DFT results

BeCN2 (Cmc21), (110) surface / r2SCAN+rVV10 / surface energy: 0.58 J m-2
Al2 Ge1 Se4 (P1, #1), neutral V_{Ge} / r2SCAN+rVV10 / change in total supercell magnetisation on introducing a vacancy: 2 μB